Task: estimate the PBE result for Pt<sub>5</sub>Mo (Cm).
Answer: density of states N(E) averaged over approximately E<sub>F</sub> ± 0.2 eV 0.966 states/eV per atom

Q: What does HSE06 give for Co4GeSi3 (R3)?
A: The theoretical band gap is 0.00 eV.

Task: estimate the PBE result for KNaSbNbO<sub>6</sub> (F-43m) (biaxially strained by -1.5% in the (110) plane).
Answer: theoretical band gap 2.44 eV

Task: estimate the PET-MAD-S 1.6 (machine-learned potential) result for Zn<sub>3</sub>MgO<sub>4</sub> (P3m1) (+2% strain along [0001], no Poisson relaxation).
Answer: E<sub>strain</sub> 2.980 meV per atom and stress along the uniaxial loading direction (positive for tension) 4.029 GPa

Task: estimate the PBEsol result for Co<sub>3</sub>RhRu<sub>4</sub> (Pmm2) (biaxially strained by -1% in the (001) plane) (remark: doubtful).
Answer: net magnetic moment μ 0.28 μ_B/atom

Q: What does PBEsol give for CoScSi (Pnma)?
A: The density of states N(E) averaged over approximately E<sub>F</sub> ± 0.4 eV is 0.528 states/eV per atom.

Q: What does HSE06 give for Cr4S3Se3 (R3) (+1.6% uniaxial strain along [0001])?
A: The theoretical minimum direct band gap is 0.675 eV and the largest single-site spin moment (m<sub>max</sub>) is 3.109 μ_B.

Q: What does revTPSS give for CoMo (Pm-3m)?
A: The net magnetic moment μ is 1.08 μ_B/atom.